Calculated properties

compound & symmetry & functional & result \\
\hline
hexagonal Hf2Fe3Si & P63/mmc & PBEsol & compression modulus 198 GPa \\
(112) tetragonal Fe2Co4ZnAl surface & P4/mmm & r²SCAN & work function 4.75 eV \\
(211) monoclinic Ag2PbO2 surface & C2/c & r²SCAN & E_surf 0.46 J m-2 \\
CaHf2N3 & P-3m1 & r²SCAN & elastic shear modulus 157 GPa; Young's modulus 378 GPa \\